Computed values

According to PBE0@PBE, the (010) surface of Mg2SnO4 (Pbam) (4.9 Å film) has an EA of 2.61 eV.
According to PBE+D3(BJ), a two-dimensional (2D) nanosheet of SnSSe (P6₃mc) (3-layer stack) (remark: doubtful) has an EA of 5.95 eV.
At the GGA-PBE level, the (11-20) surface of KO3Br (R3m) (9.1 Å film) shows an EA of 2.18 eV.
According to GGA-PBEsol, the (112̄0) surface of Zn₂CdSSe₂ (P3m1) (thickness t = 4.0 Å) has an EA of 3.58 eV.
At the PBEsol+D3 level, a two-dimensional (2D) nanosheet of tetradymite-type Sb₂SeTe₂ (layer count 1) shows an EA of 4.11 eV.
According to HSE06@PBE, the (11-20) surface of CuPt-ordered Ga2PAs (R3m) (6.0 Å film) has an EA of 4.58 eV.
As measured, MoO3 (Pnma) has an electron affinity of 6.4 eV. At the LDA level, a two-dimensional (2D) nanosheet of MoO₃-II (3-layer stack) shows an EA of 7.08 eV.
According to HSEsol, the (112̄0) surface of wurtzite CdO (thickness t = 5.5 Å) has an EA of 4.64 eV.
At the GGA-PBE level, the (112̄0) surface of TiSiC₂ (R3m) (thickness t = 4.8 Å) shows an EA of 4.06 eV.
At the vdW-DF2 level, the (112̄0) surface of CaKCO₃F (P6̄m2) (thickness t = 5.2 Å) shows an EA of 1.87 eV.
According to r²SCAN, the (010) surface of BaSnS2 (P21/c) (12.5 Å film) has an EA of 1.72 eV.
According to HSE06@PBE, the (100) surface of ordered Si₀.₅Ge₀.₅ (Pmma) (4.0 Å layer with hydrogen surface passivation) has an EA of 2.59 eV.